Computed values

| crystal | system | theory | remark | result |
|---|---|---|---|---|
| a-InGaZnO4 at a low density of 4.75 g/cm³ | O atom (neighbours Ga at 1.80 Å (which has 3 O), Ga at 1.86 Å (4 O), Zn at 2.01 Å (4 O); 2.18 Å from the defect) at an O vacancy (charge +2; the missing O was bonded to 1 In, 1 Ga and 1 Zn; nearest metals Zn at 1.9 Å, In at 2.2 Å, Ga at 2.5 Å, Ga at 3.2 Å and Ga at 3.3 Å) | LAK on r²SCAN geometries | such values missed their lab check; a learned potential made the glass | oxygen-17 quadrupolar coupling C_Q 4.10 MHz; quadrupolar asymmetry parameter η_Q 0.51 |
| intact N2 molecule in the interstitial space of amorphous In–Ga–Zn oxide (In/Ga/Zn = 10/1/1) | E_F = E_CBM, with respect to N2(g) | r²SCAN | a learned potential made the glass; not checked against measurements; without dispersion | σ(E_f) across void-adjacent sites for q = 0 0.44 eV |